Ru₅Ni₂Si₂Ge₂ in P3m1, on the lattice of Co5Ni2Si2Ge2; r2SCAN; calculated electronic band gap 0.00 eV
Ag₂ZnGa₂S₅ in Cm; evGW0@r2SCAN; calculated electronic band gap 1.88 eV
β-Y₂Si₂O₇ in C2/m; LDA; calculated electronic band gap 4.68 eV
CaAuAs in P6₃mc; HSE06; calculated electronic band gap 0.00 eV
Ba2Sc2O5 in P4/mmm, at 20 GPa; HSE06; calculated electronic band gap 3.14 eV
HgCd₃STe₃ in R3m, on the lattice of HgZn3STe3; r2SCAN; calculated electronic band gap 0.24 eV
Sr₂GeO₄ in I4/mmm; B3PW91; calculated electronic band gap 4.81 eV
C₂H₁₂Ga₂N₂ in P2₁/c, at 4 GPa; DSH; calculated electronic band gap 7.13 eV